Computed values

Within r²SCAN, Ba2ThO4 (space group Pbam) is found to have a heat of formation of -3.40 eV per atom.
Cs2Li4Te2Se (space group I4/mmm) was studied in r²SCAN, where its density equals 3.96 g/cm³, its decomposition energy (negative if stable) equals 55 meV per atom and its cohesive energy of the solid equals 2.90 eV per atom.
dicalcium silicide (space group Fm-3m) was studied in diffusion Monte Carlo on cohesion (with LDA's fixed nodes, against r2SCAN), where its cohesive energy correction ΔE_coh from diffusion quantum Monte Carlo equals -0.20 eV per atom.
CrO3 (space group P-1) was studied in r2SCAN+rVV10, where its heat of formation equals -1.53 eV per atom. Experiment gives CrO3 (Ama2) a formation enthalpy of -585.8 kJ/mol (298 K).